Computed values

Compound & Space group & System & Method & Remark & Result \\
\hline
TlGa2 & I4/mmm & - & RPA@r2SCAN & - & formation energy 0.15 eV/atom \\
ordered Cd0.5Zn0.5SnO2 & Imm2 & on the lattice of MgSn2ZnO4 & HSE06+D3 & - & calculated band gap 1.37 eV \\
C12H16NiO2S8 & P-1 & - & rVV10 & - & formation energy -0.16 eV/atom \\
ordered Ba1.5Ca0.5GeO4 & P-3m1 & - & r2SCAN & doubtful & hole mass (harmonic mean over directions) 3.084 m_e \\
Fr3HF2 & P-3m1 & - & PBEsol & - & static dielectric constant 11.3 \\
LaMnSiN & P4/nmm & -3.6% uniaxial strain along [001], other dimensions held & PBEsol+DMFT & - & largest lasting moment of a d shell in the paramagnet 1.355 μB; largest instantaneous moment of a d shell 2.286 μB; mass enhancement of the quasiparticles 3.483 \\
MgHf4N5 & Immm & - & r2SCAN & - & elastic Debye temperature 574.0 K \\
ordered V6MoSi0.5Ge0.5 & Fm-3 & - & PET-OMat-S (machine-learned potential) & - & volume 13.7 Å³/atom \\
NiW & Pm-3m & - & r2SCAN & - & density of states within about 0.2 eV of the Fermi level 1.338 states/eV per atom; mean Fermi velocity 3.199 10⁵ m/s \\
MgGa6Al & P4/mmm & at 5 GPa & HSE06 & doubtful: the k-mesh, or the interpolation on it, may be too coarse & density of states within about 0.2 eV of the Fermi level 0.301 states/eV per atom \\
Cr10FeCo & I4/mmm & - & PBEsol & - & volume 11.1 Å³/atom \\
molybdenum triselenide & Cmcm & - & rVV10 & - & volume 25.4 Å³/atom \\
ordered W0.75Mo0.25S2 & Imm2 & - & GFN1-xTB (tight binding) & doubtful: it relaxed to a cell whose proportions differ from the given one's by over 8% & volume 17.2 Å³/atom \\
LaAlSe2 & Cm & at 3 GPa & evGW0@r2SCAN & doubtful & calculated smallest direct gap 1.872 eV \\
BaBi2ZrO6 & R3 & - & PBEsol & - & calculated band gap 2.93 eV \\
Sc2AsSb & R-3m & - & PBEsol & - & volume 22.1 Å³/atom \\
ordered Cd0.6Zn0.4Se0.4Te0.6 & R3m & +6.75% shear strain between [1-100] and [0001] & WC & - & mean electron effective mass 0.06 m_e \\
Sr3Mg4Y & P4/mmm & - & r2SCAN & - & volume 34.3 Å³/atom \\
ZrSnSe4 & P2/m & - & HSE06 & - & calculated band gap 0.00 eV \\
TaPd & P4/mmm & - & SevenNet-l3i5 (machine-learned potential) & - & shear modulus (Hill average) 45.21 GPa; Young's modulus (Hill average) 126.4 GPa; elastic constant C11 248.4 GPa; elastic constant C12 170.4 GPa; elastic constant C13 185.4 GPa; elastic constant C33 283.6 GPa \\
CdMnSe2 & Cm & +1.6% biaxial strain in the (001) plane & mBJ & doubtful & hole mass (harmonic mean over directions) 0.657 m_e \\
SrInSn4 & Immm & - & PBEsol & - & density of states within about 0.2 eV of the Fermi level 0.431 states/eV per atom \\
CaFeOTe & P2_1/m & +2% biaxial strain in the (001) plane, other dimensions held & HSE06 & - & largest spin moment on one atom 3.542 μB \\
AgCu2Al4 & R-3m & at 6 GPa & r2SCAN & - & lattice constant a 2.740 Å; lattice constant c 45.41 Å; density 5.784 g/cm³; mean distance to the nearest neighbour 2.606 Å; shortest distance from Ag to its first shell of neighbours 2.702 Å; longest distance from Ag to its first shell of neighbours 2.740 Å \\